compound  space group  system  theory  remark  result
barium platinum arsenide (BaPt₂As)  I-42d, no. 122  at 1 GPa  r²SCAN  -  relative volume change -1.303 %
Ti-Fe-Co-Au compound TiFe₂Co₂Au  Imm2, no. 44  +1% biaxial strain in the (001) plane  LDA  doubtful  N(E) within ~0.2 eV of EF 0.850 states/eV per atom; spin polarization near the Fermi level -40.86 %; largest local spin magnetic moment μ_spin 2.231 μB
magnesium boronitride  P4/mmm, no. 123  +3% biaxial strain in the (001) plane  r2SCAN0  -  computed lowest direct bandgap 2.224 eV; E_strain 16.22 meV per atom; mean biaxial stress (tension positive) 7.963 GPa
BeSnAs2  I-42d  on the lattice of BeSnP2  sX-LDA  -  computed VBM–CBM gap 0.89 eV